Calculated properties

In2SbSe2 (C2/m, #12), wavelength: 980, thickness: 1000, diameter: 20, bias: 1, gap: HSE06, bands: hse06; a photodiode's simulation (drift-diffusion, with HSE06's gap and carriers and r2SCAN+rVV10's spectrum); QE at 980 nm: 0.00 %; bandwidth-efficiency product: 0.00 GHz